Computed values

At the r²SCAN level, a (210) slab of magnesium oxide (MgO) [Fm-3m, No. 225] (15.9 Å slab, relaxed in the 1×1 cell, cut between atomic planes 0.94 Å apart, with Mg and O outermost on both sides, for the Mg atom 1.77 Å below the outermost atom) shows a z − z_bulk (z along the outward surface normal) of 0.12 Å, a lateral displacement relative to the bulk-terminated position of 0.00 Å, a q_Bader of 1.67 e and a shortest Mg-O interatomic distance of 2.003 Å.

According to PBEsol, the step along [001] on the (110) surface of nickel monoaluminide (NiAl) [Pm-3m, No. 221] (unreconstructed, one layer high, from the vicinal (430) surface with terraces 14.2 Å wide, second lowest-energy edge termination in PBEsol at midway chemical potentials, whose least coordinated atom is Ni with 8 neighbours, with 0.5 fewer Al atoms per period than the crystal and its terraces would have, for the Ni atom with 11 neighbours within 2.98 Å) has an outward displacement from the bulk position normal to the vicinal surface of 0.00 Å, an average relative bond-length change Δd/d_bulk of -0.4 % and a mean energy of the filled d states (E_F set to zero) of -1.93 eV.

At the PBEsol level, a kink in the step along [1-11] on the (110) surface of molybdenum (Mo) [Im-3m, No. 229] (unreconstructed, from the vicinal (11 7 -2) surface with kinks 7.2 Å apart and terraces 8.6 Å wide, for the Mo atom with 8 neighbours within 3.25 Å) shows an outward displacement from the bulk position normal to the vicinal surface of -0.20 Å, an average relative bond-length change Δd/d_bulk of -3.3 % and a mean energy of the filled d states (E_F set to zero) of -2.27 eV.

At the PBEsol level, the B step (close-packed, with a triangular microfacet) on the (111) surface of scandium trialuminide (Al3Sc) (L12 structure, unreconstructed, one layer high, from the vicinal (221) surface with terraces 8.3 Å wide, second lowest-energy edge termination in PBEsol at midway chemical potentials, whose least coordinated atom is Al with 7 neighbours, with 0.33 fewer Sc atoms per period than the crystal and its terraces would have, for the Sc atom with 9 neighbours within 3.46 Å) shows an outward displacement from the bulk position normal to the vicinal surface of -0.05 Å, an average relative bond-length change Δd/d_bulk of -1.0 % and a mean energy of the filled d states (E_F set to zero) of -1.44 eV.

At the PBEsol level, the step along [011] on the (100) surface of titanium nitride (TiN) [Fm-3m, No. 225] (unreconstructed, one layer high, from the vicinal (7 -1 1) surface with terraces 10.4 Å wide, second lowest-energy edge termination in PBEsol at midway chemical potentials, whose least coordinated atom is Ti with 3 neighbours, with 0.5 fewer N atoms per period than the crystal and its terraces would have, mean over the N atoms with 5 neighbours within 2.53 Å) shows an outward displacement from the bulk position normal to the vicinal surface of 0.05 Å and an average relative bond-length change Δd/d_bulk of -0.4 %.

At the PBEsol level, the step along [1-10] on the (110) surface of WSi2 (C11b structure, unreconstructed, one layer high, from the vicinal (3 3 -2) surface with terraces 11.7 Å wide, second lowest-energy edge termination in PBEsol at midway chemical potentials, whose least coordinated atom is Si with 5 neighbours, stoichiometric, for the Si atom with 5 neighbours within 3.13 Å) shows an outward displacement from the bulk position normal to the vicinal surface of 0.17 Å and an average relative bond-length change Δd/d_bulk of -0.1 %.

At the PBEsol level, the step along [1-12] on the (110) surface of copper (Cu) [Fm-3m, No. 225] (unreconstructed, one layer high, from the vicinal (13 11 -1) surface with terraces 12.4 Å wide, mean over the Cu atoms with 7 neighbours within 3.03 Å) shows an outward displacement from the bulk position normal to the vicinal surface of -0.08 Å, an average relative bond-length change Δd/d_bulk of -1.8 % and a mean energy of the filled d states (E_F set to zero) of -2.38 eV.

At the r²SCAN level, a (110) slab of cobalt disilicide (CoSi2) [Fm-3m, No. 225] (fluorite-type structure, 16.9 Å slab, relaxed in the 1×1 cell, cut between atomic planes 1.88 Å apart, with Co and Si outermost on both sides, for the outermost Co atom) shows a z − z_bulk (z along the outward surface normal) of 0.02 Å, a lateral displacement relative to the bulk-terminated position of 0.00 Å, a q_Bader of -0.81 e and a shortest Co-Si interatomic distance of 2.298 Å.

According to r²SCAN, the (310) surface of Al [Fm-3m] (15.8 Å slab, relaxed in the 1×1 cell, cut between atomic planes 0.63 Å apart, for the Al atom 1.79 Å below the outermost atom) has a z − z_bulk (z along the outward surface normal) of -0.02 Å, a lateral displacement relative to the bulk-terminated position of 0.01 Å, a q_Bader of -0.01 e and a minimum Al-Al distance of 2.764 Å.

According to r²SCAN, the (110) surface of TiC [Fm-3m] (15.3 Å slab, relaxed in the 1×1 cell, cut between atomic planes 1.53 Å apart, with Ti and C outermost on both sides, for the Ti atom 0.13 Å below the outermost atom) has a z − z_bulk (z along the outward surface normal) of -0.14 Å, a lateral displacement relative to the bulk-terminated position of 0.00 Å, a q_Bader of 1.66 e and a shortest Ti-C interatomic distance of 2.025 Å.

At the r²SCAN level, a (110) slab of rhodium (Rh) [Fm-3m, No. 225] (16.1 Å slab, relaxed in the 1×1 cell, cut between atomic planes 1.34 Å apart, for the Rh atom 1.20 Å below the outermost atom) (remark: r2SCAN probably overstates the clean faces' magnetism) shows a z − z_bulk (z along the outward surface normal) of 0.03 Å, a lateral displacement relative to the bulk-terminated position of 0.00 Å, a q_Bader of 0.00 e, a minimum Rh-Rh distance of 2.619 Å and an atomic moment μ_at of 0.49 Bohr magnetons.

According to PBEsol, the step along [0001] on the (10-10) surface of ruthenium (Ru) [P6_3/mmc, No. 194] (unreconstructed, terrace ending in a close pair of planes, one layer high, from the vicinal (4-1-30) surface with terraces 9.4 Å wide, lowest-energy edge termination in PBEsol, whose least coordinated atom is Ru with 7 neighbours, mean over the Ru atoms with 10 neighbours within 3.15 Å) has an outward displacement from the bulk position normal to the vicinal surface of -0.01 Å, an average relative bond-length change Δd/d_bulk of -0.7 % and a mean energy of the filled d states (E_F set to zero) of -3.06 eV.

At the r²SCAN level, a (001) slab of vanadium trialuminide (VAl3) [I4/mmm, No. 139] (D022 structure, 16.5 Å slab, relaxed in the 1×1 cell, cut between atomic planes 2.06 Å apart, with Al outermost on one side and V and Al on the other, on the side cut with V and Al outermost, for the Al atom 2.21 Å below the outermost atom) (remark: r2SCAN probably overstates the clean faces' magnetism) shows a z − z_bulk (z along the outward surface normal) of 0.00 Å, a lateral displacement relative to the bulk-terminated position of 0.00 Å, a q_Bader of 0.02 e, a minimum Al-Al distance of 2.646 Å and an atomic moment μ_at of 0.02 Bohr magnetons.

At the PBEsol level, the A step (close-packed, with a square microfacet) on the (111) surface of nickel disilicide (NiSi2) (fluorite structure, unreconstructed, terrace ending in a whole Si-Ni-Si layer, one layer high, from the vicinal (335) surface with terraces 12.1 Å wide, lowest-energy edge termination in PBEsol at midway chemical potentials, whose least coordinated atom is Si with 5 neighbours, stoichiometric, for the Si atom with 5 neighbours within 2.80 Å) shows an outward displacement from the bulk position normal to the vicinal surface of -0.10 Å and an average relative bond-length change Δd/d_bulk of -2.8 %.

According to r²SCAN, a (100) slab of nickel monosilicide (NiSi) [Pnma, No. 62] (MnP-type structure, axes b < a < c, 15.3 Å slab, relaxed in the 1×1 cell, cut between atomic planes 0.87 Å apart, with Ni outermost on one side and Si on the other, on the side cut with Ni outermost, for the Ni atom 2.37 Å below the outermost atom) (remark: r2SCAN probably overstates the clean faces' magnetism) has a z − z_bulk (z along the outward surface normal) of 0.03 Å, a lateral displacement relative to the bulk-terminated position of 0.02 Å, a q_Bader of -0.30 e and a shortest Ni-Si interatomic distance of 2.262 Å.

At the r²SCAN level, a (001) slab of titanium aluminide (TiAl) [P4/mmm, No. 123] (L10 structure, 16.2 Å slab, relaxed in the 1×1 cell, cut between atomic planes 2.03 Å apart, with Ti outermost on one side and Al on the other, on the side cut with Al outermost, for the outermost Al atom) (remark: r2SCAN probably overstates the clean faces' magnetism) shows a z − z_bulk (z along the outward surface normal) of -0.11 Å, a lateral displacement relative to the bulk-terminated position of 0.00 Å, a q_Bader of -0.35 e, a shortest Al-Ti interatomic distance of 2.737 Å and an atomic moment μ_at of 0.00 Bohr magnetons.

According to PBEsol, the step along [001] on the (110) surface of Ta [Im-3m] (unreconstructed, one layer high, from the vicinal (310) surface with terraces 4.6 Å wide, for the Ta atom with 13 neighbours within 3.41 Å) has an outward displacement from the bulk position normal to the vicinal surface of 0.00 Å, an average relative bond-length change Δd/d_bulk of -0.8 % and a mean energy of the filled d states (E_F set to zero) of -1.85 eV.

According to PBEsol, the step along [011] on the Al-ended (100) surface of RuAl [Pm-3m] (unreconstructed, one layer high, from the vicinal (6 -1 1) surface with terraces 12.6 Å wide, second lowest-energy edge termination in PBEsol at midway chemical potentials, whose least coordinated atom is Al with 4 neighbours, with 1 more Al atom per period than the crystal and its terraces would have, for the Al atom with 4 neighbours within 3.09 Å) has an outward displacement from the bulk position normal to the vicinal surface of -0.29 Å and an average relative bond-length change Δd/d_bulk of -5.2 %.

At the PBEsol level, the open step along [11-2] on the (111) surface of iridium (Ir) [Fm-3m, No. 225] (unreconstructed, one layer high, from the vicinal (243) surface with terraces 8.1 Å wide, for the Ir atom with 6 neighbours within 3.25 Å) shows an outward displacement from the bulk position normal to the vicinal surface of -0.18 Å, an average relative bond-length change Δd/d_bulk of -3.3 % and a mean energy of the filled d states (E_F set to zero) of -2.77 eV.

At the r²SCAN level, a (11-20) slab of aluminum nitride (AlN) [P6_3mc, No. 186] (wurtzite structure, 18.6 Å slab, relaxed in the 1×1 cell, cut between atomic planes 1.55 Å apart, with Al and N outermost on both sides, for the outermost N atom) shows a z − z_bulk (z along the outward surface normal) of -0.02 Å, a lateral displacement relative to the bulk-terminated position of 0.03 Å, a q_Bader of -2.34 e and a shortest N-Al interatomic distance of 1.782 Å.

According to r²SCAN, the (100) surface of PbS [Fm-3m] (17.9 Å slab, relaxed in the 1×1 cell, cut between atomic planes 2.99 Å apart, with Pb and S outermost on both sides, for the outermost Pb atom) (remark: may depend on the slab's thickness) has a z − z_bulk (z along the outward surface normal) of -0.01 Å, a lateral displacement relative to the bulk-terminated position of 0.00 Å, a q_Bader of 1.05 e and a shortest Pb-S interatomic distance of 2.753 Å.

At the PBEsol level, the A step (close-packed, with a square microfacet) on the (111) surface of silver (Ag) [Fm-3m, No. 225] (unreconstructed, one layer high, from the vicinal (557) surface with terraces 14.1 Å wide, for the Ag atom with 7 neighbours within 3.44 Å) shows an outward displacement from the bulk position normal to the vicinal surface of -0.13 Å, an average relative bond-length change Δd/d_bulk of -1.6 % and a mean energy of the filled d states (E_F set to zero) of -4.04 eV.

According to PBEsol, the step along [3-31] on the (110) surface of molybdenum disilicide (MoSi2) (C11b structure, unreconstructed, one layer high, from the vicinal (3 2 -3) surface with terraces 5.6 Å wide, for the Mo atom with 9 neighbours within 3.13 Å) has an outward displacement from the bulk position normal to the vicinal surface of -0.03 Å, an average relative bond-length change Δd/d_bulk of -0.5 % and a mean energy of the filled d states (E_F set to zero) of -2.60 eV.

At the PBEsol level, the step along [001] on the (110) surface of tungsten (W) [Im-3m, No. 229] (unreconstructed, one layer high, from the vicinal (310) surface with terraces 4.5 Å wide, for the W atom with 13 neighbours within 3.28 Å) shows an outward displacement from the bulk position normal to the vicinal surface of 0.01 Å, an average relative bond-length change Δd/d_bulk of -0.6 % and a mean energy of the filled d states (E_F set to zero) of -3.09 eV.